- amorphous oxide with a metal composition of In:Ga:Zn = 3:1:1, In atom (bonded to 5 O; 3.89 Å from the defect) at an O vacancy (charge 0; the missing O was bonded to 2 In and 1 Ga; nearest metals Ga at 1.6 Å, In at 1.9 Å, In at 2.6 Å, In at 3.5 Å and In at 3.7 Å): LAK on r²SCAN geometries (remark: such values missed their lab check, which had only other elements; a learned potential made the glass; it may ionize in a larger cell) ¹¹⁵In NQCC (C_Q) 135 MHz
- aqueous reaction with reactants CH$_{3}$C(O)OOH and Si(OH)$_{3}$(AsH$_{2}$) and products CH$_{3}$COOH and Si(OH)$_{3}$(OAsH$_{2}$), in pure water, 1 M undissociated molecules, continuum solvation only: r²SCAN-D4/SMD//B3LYP-D4 (remark: checked against only a few measurements) change in Gibbs energy on reaction at 25 °C -379.3 kJ/mol
- H$_{2}$PO$_{4}$⁻-promoted hydrolytic scission of the Si–N bond of the Si3N4 model cluster SiF$_{3}$-NHSiH$_{3}$ in water, with 3 extra explicit water molecules and 1 M etchant, via an associative route: r²SCAN-D4/SMD//B3LYP-D4 (remark: this method missed its lab check; in ωB97M-V/SMD it lies below a neighboring minimum, so is no barrier from that side) ΔG‡ of TS4 (H transfer) measured from the separated reactants at 25 °C -41.4 kJ/mol, Gibbs energy of the seventh transition state relative to the separated reactants (H transfer, 25 °C) -40.7 kJ/mol
- (Y,Ce):ZrO$_{2}$, tetragonal P42/nmc, 6.25% Y plus 3.12% Ce cation-site substitution with compensating vacancies on 1.56% of O sites, zero external stress, random alloy modelled by one Zr$_{29}$Y$_{2}$CeO$_{63}$ SQS: HSE06 (remark: not checked against measurements) mean optical dielectric constant 4.70